| Formula | Space group | System | Method | Remark | Result |
|---|---|---|---|---|---|
| surface reaction SiCl3CH2CHCH2* → SiCl2CH2CHCH2* + Cl* on the Si-terminated PtSi(011) surface (axes b < a < c) | - | - | r2SCAN+rVV10//rev-vdW-DF2 | not checked against measurements | energy of reaction with all species adsorbed separately -1.19 eV |
| wurtzite AlN | P63mc | Zr on Al's site, charge +1, no free-carrier scattering, 1e20 defects/cm³, 300 K, relaxation-time approximation | PBEsol (partly with r2SCAN force constants) + T-matrix and Boltzmann transport | the same calculation in r2SCAN missed its lab check on dopants that give free carriers; the defect's scattering is probably a little low | frequency below which phonons carry 50% of the heat 5.6 THz; phonon MFP at 50% thermal conductivity accumulation 86 nm |
| hydroxylated α-Al2O3 (0001) facet with bridge-bonded OH at a surface concentration of 15.3/nm² | - | Ta atom (bonded to 5 Cl, and to O of the surface) of intact adsorbed TaCl5, adsorbed at a surface density of 0.73 × 10¹⁴ per cm² | PBEsol ΔSCF on r2SCAN+rVV10 geometries | its lab check passed, but had no case like this; its calibration, in a metal, may not carry over; a bond of the surface opens; less sure, as electrons probably drifted into a level that the hole pulls down; less sure for a transition metal in a compound | binding energy Eb of the tantalum 4f7/2 level with respect to the vacuum level of the surface without adsorbates (calibrated to one measured line) 30.67 eV |
| amorphous Ga-Zn oxide (Ga:Zn = 2:1) | - | 17 O atoms (those within 4 Å of the defect) at an O vacancy holding one H (charge -1; as H on metal; the missing O was bonded to 3 Ga; nearest metals Ga at 1.4 Å, Ga at 1.6 Å, Ga at 2.2 Å, Ga at 3.4 Å and Zn at 3.4 Å) | r²SCAN | not checked against measurements; a learned potential made the glass; metals trap two of the electrons, and in HSE06 such forms are almost never as stable as charge +1; without the cell's charged background, about 0.2 eV higher per unit of positive charge | initial-state ⟨EB(defect) − EB(no defect)⟩ for the O 1s level of the same atoms -0.25 eV |
| Ru(0001) with an adatom | - | reaction Ru* + 2 Hhfac(g) → Ru(hfac)2(g) + H2(g) at the added Ru atom (originally bonded to 3 Ru), 1.57 nm² cell | r2SCAN+rVV10 | not checked against measurements | overall reaction energy per removed atom 0.29 eV |
| Ru interstitial in a-Hf2Si2O5N2 | - | charge 0 e, most stable site in each amorphous cell, cell-averaged | PBEsol on r2SCAN geometries | not checked against measurements; a learned potential made the glass | solution energy with respect to elemental bulk Ru 2.74 eV; formation energy with μ_Ru set to the energy of an isolated Ru atom -5.02 eV |
| amorphous SiO2 with 4.1 OH per nm² | - | C atom (in a molecule with no bond to the surface; bonded to 2 H, C and Si) of intact adsorbed Si(nPr)Cl3, coverage 0.69 per nm² | r2SCAN+rVV10 | one small patch, and a learned potential made the glass; the surface is metastable, as it has a lower form | C–H bond length 1.10 Å; r(C-C) 1.53 Å; C–Si bond length 1.84 Å; z − z(top heavy atom of the adsorbate-free surface) -0.8 Å |
| breaking of the Al-O bond in a cluster model of Al2O3, AlF2(H2O)-OAl(OH)2(H2O), on reaction with OH⁻ in the aqueous phase | - | hydrolytic pathway, 1 M etchant, 3 added explicit waters | PBE0-D3(BJ)/SMD//B3LYP-D4 | this method missed its lab check; includes the metal's uptake of water; the metal may hold too few waters; forms with a further bridge, which can be much lower, were left out | free energy of the pre-reaction complex with respect to the isolated reactants at 25 °C -60.8 kJ/mol; ΔG‡ (Al–O cleavage, 25 °C, vs. separated reactants) -40.1 kJ/mol; Gibbs energy ΔG of the post-reactive complex relative to the reactants at infinite separation (25 °C) -59.8 kJ/mol |
| polar orthorhombic (Pca21) HfO2 with Ce on 12.5% of the cation sites, with the dopants filling adjacent cation planes in turn, normal to the polar phase's b axis | - | stress-free, Hf28Ce4O64 cell | LDA | not checked against measurements | mean electronic dielectric constant 5.51 |
| cubic diamond (C) | - | Al_{C} defect, charge +1, spin 1, about C3v symmetry, nucleus: C with 3 C at 1.49 to 1.50 Å and 1 Al at 1.81 Å, with the most spin, mean of 3 alike | DD-PBE0 on HSE06 geometries | probably depends on the cell's size | isotropic ¹³C hyperfine coupling constant 11.6 MHz; b(¹³C) (where A∥ = a + 2b) 14.0 MHz; Voronoi spin population of the atom 0.226 electrons |
| (0001)-oriented β-Si3N4 with surface concentrations of 6.0 × 10¹⁴ NH2/cm² and 6.0 × 10¹⁴ NH/cm² | - | surface N atom (bonded to 2 H and Si, and to Al of the adsorbate; donating an H bond to N; level with the adsorbate-free surface's top heavy atom) beside intact adsorbed AlMe3, adsorbed at a surface density of 0.67 × 10¹⁴ per cm² | PBEsol ΔSCF on r2SCAN+rVV10 geometries | its lab check passed, but had no case like this | binding energy Eb of the nitrogen 1s level with respect to the vacuum level of the surface without adsorbates (calibrated to one measured line) 402.64 eV; N 1s binding energy shift relative to the substrate peak 2.09 eV |
| amorphous HfO2 slab bearing 6.7 OH per square nanometer of surface | - | band of the torsion of OH bonded to Hf (the lower in wavenumber of 2 such; one mode per cell), 1.2 nm² per periodic cell | GGA-PBEsol | not checked against measurements; one small patch, and a learned potential made the glass; less sure, as it couples to atoms that were held | IR intensity per cell with the field normal to the surface 37 km/mol |
| dissociation of adsorbed CH3CH(CH3)NH into adsorbed CH3CH(CH3)N and H on the Al/Ni-terminated NiAl(110) surface | - | - | RPBE//rev-vdW-DF2 | - | energy barrier for the surface reaction from the adsorbed initial state 1.00 eV |
| 4H-SiC | - | Hf_{C} defect, 4H polytype, C(h) site, neutral, Hf relaxed off-site into an interstitial-vacancy-like configuration | r²SCAN | - | Hf displacement from the ideal lattice site 1.07 Å |
| amorphous InGaZnO4 of low density (4.75 g/cm³) | - | O atom (bonded to 3 In and 1 Zn; 2.64 Å from the defect) at an O vacancy holding one H (charge +1; as H on metal; the missing O was bonded to 3 In; nearest metals In at 2.0 Å, In at 2.2 Å, In at 2.3 Å, Ga at 3.2 Å and Zn at 3.6 Å) | HSE06 on r2SCAN geometries | such values missed their lab check; a learned potential made the glass | C_Q(¹⁷O) -1.98 MHz |
| HfRh3B | Pm-3m | r2SCAN structure | r²SCAN | its Fermi surface is small, so slight doping could change this greatly; it has a gap, or nearly one, in some functional, so may be no metal | average Fermi velocity 3.48 ×10⁵ m/s |
| bixbyite In2O3 | Ia-3 | P_{In} defect, lowest-energy structure taken separately for each charge | DD-r2SCAN | not checked against measurements | lowest principal value of the elastic dipole tensor for q = +2, EF = E_VBM (positive = expansive) -7.0 eV; elastic dipole tensor, middle principal component, q = +2, EF at VBM, positive if the defect expands the lattice -5.8 eV; elastic dipole tensor, max. principal value (q = +2, EF at VBM, > 0 for expansion) 2.5 eV |
| Zn5Rb2Sb4 | Cmcm | at the r2SCAN equilibrium geometry, lattice constants ordered b < a < c | GGA-PBEsol | without dispersion, so weakly bound layers or chains may lie too far apart; its Fermi surface is small, so slight doping could change this greatly; it has a gap, or nearly one, in some functional, so may be no metal | Sharvin conductance per unit area through the (001) plane 0.0357 ×10¹⁵ S/m²; Sharvin conductance per unit area through the (100) plane 0.0427 ×10¹⁵ S/m²; Sharvin conductance per unit area through the (010) plane 0.0281 ×10¹⁵ S/m²; Sharvin conductance per unit area through the (110) plane 0.0335 ×10¹⁵ S/m²; Sharvin conductance per unit area through the (101) plane 0.0416 ×10¹⁵ S/m²; Sharvin conductance per unit area through the (011) plane 0.0300 ×10¹⁵ S/m² |
| the reaction SiIOH* → SiOH* + I* on Ru/Si-terminated CsCl-type RuSi(110) | - | - | rev-vdW-DF2 | this method missed its lab check | energy barrier for the surface reaction from the adsorbed initial state 0.07 eV |
| a single Co adatom on Si(100)-(2×1), with one H on each dimer atom | - | - | GGA-PBEsol | the same calculation in r2SCAN+rVV10 missed its lab check on barriers; it lies within the top layers, so is no ordinary adatom | hopping diffusion barrier E_hop along the lowest-barrier direction 1.875 eV |
| substitutional nitrogen (N_O) with additional hydrogen near the a-Al2O3/a-InGaZn4O7 heterointerface | - | distance from interface 1 into the amorphous InGaZn4O7: 6.4 Å | HSE06 | one site in one model; its depth differs with its charge; this method missed its lab check | a_iso (14N, atom with the most spin, q = +3) 38.5 MHz |
| freestanding (111)-oriented Hf0.5Zr0.5O2 thin film 5 cation layers thick, cut from the ferroelectric orthorhombic Pca2_1 phase | - | spontaneous polarization along c, Hf/Zr/Hf/Zr plane sequence, 1 H2O/45 Å² adsorbed on each face, 1 H⁺/45 Å² shifted from the + face to the − face | r2SCAN+rVV10 | not checked against measurements; sensitive to the arrangement of H | vacuum-level shift on going from the negatively to the positively polarised face 0.68 eV; ionization potential change ΔI compared with the bare slab (bulk valence band top to vacuum level, both faces averaged) -0.68 eV |
| amorphous phase of In-Ga-Zn-O with 1:3:2 cation stoichiometry | - | Ga atom (bonded to 4 O; 3.45 Å from the defect) at an O vacancy holding two H (charge +2; as one H on metal and a hydroxyl; the missing O was bonded to 1 In, 1 Ga and 2 Zn; nearest metals Ga at 1.7 Å, Zn at 2.1 Å, Zn at 2.3 Å, In at 2.8 Å and Ga at 3.5 Å) | r²SCAN | such values missed their lab check; a learned potential made the glass | NQCC C_Q for Ga-71 18.6 MHz; asymmetry ηQ of the quadrupole coupling tensor 0.33 |
| amorphous silicon oxycarbide with 9% C and no H (modelled as Si42C10O64) | - | reaction Si-C + H2 → Si-H + H-C of one molecule with one Si-C bond, at one 1.98 Å bond picked for a low transition state and for a low product, with the attacked Si bonded to 3 O and 1 C, and the leaving C to 4 Si at angles of 108°, 108° and 120° to the bond | PBE0-D3(BJ) on r2SCAN+rVV10 geometries | the same calculation in r2SCAN+rVV10 missed its lab check on reaction energies; the glass is a bond-switching model | reaction energy ΔE referenced to the isolated molecule and the bare glass, negative if favorable -1.39 eV |